When Bi12O16(AsO4) [#197] is calculated with r²SCAN, the V/N is 16.4 Å3/atom.

When Y3Cu4Zn4 [#71] is calculated with r²SCAN, the V/N is 18.1 Å3/atom.